DFT-PBEsol predicts that the (010) surface plane of Pd$_5$Fe (Cmmm, #65) (film 17.2 angstroms in thickness) has a theoretical bandgap energy of 0.0 eV. vdW-DF3-opt2 gives the (101) surface plane of Ni$_4$PtSc$_5$ (P4/mmm, #123) (film 9.3 angstroms in thickness) a theoretical bandgap energy of 0.0 eV. DFT (LDA) predicts that the (010) surface plane of Cu$_2$AsSe$_2$S (Cmc2$_1$, #36) (film 3.7 angstroms in thickness) has a theoretical bandgap energy of 0.0 eV. hybrid DFT (HSE06) gives Sc8Sn2SeS5 (Immm) a theoretical bandgap energy of 0.0 eV. mTASK predicts that the (100) surface plane of Al$_2$PAs (Pca2$_1$, #29) (film 3.4 angstroms in thickness) has a theoretical bandgap energy of 3.2 eV. HSE12 gives the (010) surface plane of tribarium tungstate (C2/m, #12) (film 12.1 angstroms in thickness) a theoretical bandgap energy of 4.2 eV. DFT (LDA) predicts that the (110) surface plane of AlCuGe (F$\bar{4}$3m, #216) (film 6.1 angstroms in thickness) has a theoretical bandgap energy of 0.0 eV. DFT-PBEsol predicts that the (11-20) surface of Ga4AlN2As3 (R3m) (7.3 Å film) has a theoretical bandgap energy of 1.1 eV. hybrid DFT (HSE06) predicts that a (001) film of Ti2TaNb8 (about 12 Å thick (on the ordered crystal's own axes), with Sc for the outermost Nb) has a theoretical bandgap energy of 0.0 eV. hybrid DFT (HSE06) gives the (100) surface plane of AuAsTe (C2/m, #12) (film 11.9 angstroms in thickness) a theoretical bandgap energy of 0.0 eV. hybrid DFT (HSE06) predicts that the (110) surface plane of Ga$_2$AsBi (I$\bar{4}$2d, #122) (film 19.1 angstroms in thickness) has a theoretical bandgap energy of 0.7 eV. hybrid DFT (HSE06) predicts that the (110) surface plane of AgCoY$_4$ (C2/c, #15) (film 13.5 angstroms in thickness) has a theoretical bandgap energy of 0.0 eV.